{"formula": "C-doped Σ9 (114)[11̄0] symmetric tilt grain boundary in bcc W", "case": "1.17 solute atoms per nm²", "xc": "RPBE", "remark": "the same calculation in r2SCAN missed its lab check", "strongest-binding-site segregation energy, relative to the most stable site in bulk W (negative if bound) [eV]": -2.90}